Simulation summary

At the rev-vdW-DF2 level, S adatom on free-standing monolayer 2H-MoS<sub>2</sub> (remark: not checked against measurements) shows a binding energy of the free neutral atom to the sheet (positive if bound) of 2.12 eV.
At the hybrid DFT (HSE06) level, interstitial nickel within the layer of free-standing single-layer 2H-WSe<sub>2</sub> (remark: the same atoms are lower as another defect; not checked against measurements) shows a binding energy of the free neutral atom to the sheet (positive if bound) of 0.94 eV.
According to rev-vdW-DF2, Bi adatom on free-standing monolayer 2H-WS<sub>2</sub> (remark: not checked against measurements) has a binding energy of the free neutral atom to the sheet (positive if bound) of 0.34 eV.